Simulation summary

| Compound | Symmetry | Theory | Remark | K_0 [GPa] | experiment |
|---|---|---|---|---|---|
| MoVC2 | P63/mmc | DFT-PBEsol | - | 338 | - |
| Mg2Cd4ZnSe7 | R3m | DFT-PBEsol | - | 52 | - |
| Cd3HgZn2Se6 | Cm | PET-OMat-S (machine-learned potential) | - | 46 | - |
| AgCuGa2Se4 | I-42m | BEEF-vdW | - | 50 | - |
| Au10SnGe | P-1 | DFT (r2SCAN) | - | 130 | - |
| MgLaPt2Zn2 | P-3m1 | SevenNet-0 (machine-learned potential) | - | 89 | - |
| Hg3SSeTe | Cm | DFT (LDA) | - | 55 | - |
| ordered Mg0.8Cd0.2S | I-4m2 | DFT-PBEsol | - | 58 | - |
| ordered MgHf0.5Zr0.5Rh2 | P4/mmm | DFT-PBEsol | - | 169 | - |
| SrAgRhH6 | F-43m | DFT-PBEsol | - | 56 | - |
| ordered InP0.75Sb0.25 | I-42m | PET-OMat-S (machine-learned potential) | - | 51 | - |
| YAgGa | P-6m2 | DFT-PBEsol | - | 85 | - |
| rock-salt LaSe | Fm-3m | DFT (LDA) | - | 83 | bulk modulus 74 GPa |
| Zr2VAl3 | R-3m | DFT-PBEsol | - | 127 | - |
| LiInS2 | P-4m2 | DFT-PBEsol | - | 42 | - |
| Zr3Ir2AgAl3 | P-62m | PET-MAD-S 1.6 (machine-learned potential) | - | 141 | - |
| Ba2NiPt2 | P-3m1 | hybrid DFT (HSE06) | - | 27 | - |
| CaLaAuCu | F-43m | MACE-MPA-0 (machine-learned potential) | - | 50 | - |
| CaBe2P2 | P-3m1 | DFT (r2SCAN) | - | 86 | - |
| KLiSe | P4/nmm | PET-OMAD-S (machine-learned potential) | - | 25 | - |
| PdAuCuZn | Pmmm | DFT-PBEsol | - | 170 | - |
| NaAlP2Se6 | C2 | PET-MAD-S 1.6+D3(BJ) (machine-learned potential) | - | 27 | - |
| W4GaGeC2 | P-6m2 | PET-OMat-S (machine-learned potential) | - | 204 | - |
| BaCaSiBi | Pmmm | DFT-PBEsol | - | 38 | - |
| Ir2GeSb | Pmc21 | DFT-PBEsol | - | 177 | - |
| SrLaIr | Cmcm | DFT (r2SCAN) | - | 36 | - |
| ZrAuAl | P63/mmc | DFT-PBEsol | - | 132 | - |
| SrMgSe2 | R-3m | PET-OMat-S (machine-learned potential) | - | 49 | - |
| Au2HgGeTe4 | I-42m | DFT-PBEsol | - | 53 | - |
| Ti3N | R-3c | hybrid DFT (HSE06) | - | 178 | - |
| TiAgCo4 | F-43m | DFT-PBEsol | doubtful | 186 | - |
| Ba2SrS3 | P-3m1 | DFT (LDA) | - | 53 | - |